Simulation summary

| Compound | System | Theory | Remark | C_Q(¹⁷O) [MHz] |
|---|---|---|---|---|
| amorphous InGaZnO4 (a-InGaZnO4) | O atom (bonded to 2 Ga and 1 Zn; 2.62 Å from the defect) at an O vacancy holding two H (charge +2; as one H on metal and a hydroxyl; the missing O was bonded to 1 In and 2 Ga; nearest metals Ga at 1.9 Å, Ga at 2.1 Å, In at 2.3 Å, Zn at 2.9 Å and Zn at 3.1 Å) | HSE06 on r2SCAN geometries | such values missed their lab check; a learned potential made the glass; includes a lasting rearrangement of the glass | 4.85 |